First-principles data

r2SCAN meta-GGA predicts that Cu2 Ga3 Sc3 (space group Cmcm) has a B0 of 99 GPa.

r2SCAN meta-GGA predicts that LaNi4Sb12 (space group Im-3) has a B0 of 79 GPa.

r2SCAN meta-GGA gives Ga2 Ni3 S2 (space group R-3m) a B0 of 95 GPa.

r2SCAN meta-GGA gives Al3 Co4 Ge1 (space group Pmmm) a B0 of 186 GPa.

r2SCAN meta-GGA gives Ru4CuGa5 (space group P4/mmm) a B0 of 198 GPa.

r2SCAN meta-GGA gives Al1 Ni1 Pd1 (space group P4/nmm) a B0 of 169 GPa.

r2SCAN+rVV10 gives Rb2PaUS6 (space group Fm-3m) a B0 of 68 GPa.

r2SCAN meta-GGA predicts that As1 Co1 Sb1 (space group P2_1/c) has a B0 of 124 GPa.

r2SCAN meta-GGA gives ordered SrCu2Sb0.5As1.5 (space group P-4m2) a B0 of 79 GPa.

r2SCAN meta-GGA predicts that Ni1 P1 Zr4 (space group P4/mcc) has a B0 of 131 GPa.

r2SCAN meta-GGA predicts that In1 Pd1 Pt1 Y1 (space group P-6m2) has a B0 of 122 GPa.

r2SCAN meta-GGA predicts that Ni2SbTe3 (space group C2/m) has a B0 of 44 GPa.

r2SCAN meta-GGA gives Al4 Ba1 S7 (space group Pmn2_1) a B0 of 35 GPa.

r2SCAN meta-GGA gives Cr2 S8 Tl1 V3 (space group Cm) a B0 of 63 GPa.

r2SCAN meta-GGA gives Ti3Fe5P4 (space group Pm) a B0 of 171 GPa.

r2SCAN meta-GGA predicts that InTa3S6 (space group P63/mcm) has a B0 of 36 GPa.

r2SCAN+rVV10 gives In2 S1 Sn1 (space group I-42d) a B0 of 46 GPa.

r2SCAN meta-GGA predicts that Ir2 Mn1 Ta1 (space group P4/mmm) has a B0 of 248 GPa.

r2SCAN meta-GGA gives Ca2IrCuAl4 (space group Amm2) a B0 of 64 GPa.

r2SCAN meta-GGA gives As1 Ba1 Cu1 F1 (space group P4/nmm) a B0 of 62 GPa.

r2SCAN meta-GGA predicts that A-type Pr2O3 (space group P-3m1) has a B0 of 130 GPa.

r2SCAN meta-GGA gives As1 O3 Sc1 (space group R3m) a B0 of 93 GPa.

r2SCAN meta-GGA predicts that ordered YGaGe0.5Si0.5 (space group Amm2) has a B0 of 83 GPa.

r2SCAN meta-GGA predicts that Ga3 Mn1 (space group Pnma) has a B0 of 65 GPa.

r2SCAN meta-GGA predicts that Ag1 Ba2 Ga3 Zn4 (space group P-4m2) has a B0 of 53 GPa.

r2SCAN+rVV10 predicts that C3H5N5O6 (space group P-1) has a B0 of 21 GPa.

r2SCAN meta-GGA gives Al4 La3 Zn2 (space group C2/m) a B0 of 60 GPa.

r2SCAN+U predicts that La3Al2CrO9 (space group P-3m1) has a B0 of 209 GPa.

r2SCAN meta-GGA predicts that ordered Sc2Sn0.5Ge0.5N (space group P-6m2) has a B0 of 124 GPa.

r2SCAN+rVV10 predicts that Al5 Sb3 Te3 (space group Pmm2) has a B0 of 41 GPa.

r2SCAN meta-GGA gives B1 Cu2 In1 S4 (space group I-4) a B0 of 92 GPa.

r2SCAN meta-GGA predicts that Mn1 S1 Se1 Zn1 (space group R3m) has a B0 of 63 GPa.